Computed values

We ran LAK on r²SCAN+rVV10 geometries on 2H-MoS2 (P63/mmc) with Ti on 4.17% of the Mo sites (7.7×10²⁰ cm⁻³) (bulk layered crystal, periodic array of neutral dopants, at the undoped r2SCAN+rVV10 lattice, no spin-orbit coupling) (remark: not checked against measurements; its carriers just fill a band of the ordered array, and might be free in a random alloy) and found that its EC,K − E_CBM (undoped host) is 0.039 eV and its change on doping in the energy of the conduction valley at K relative to the band edge is 0.010 eV.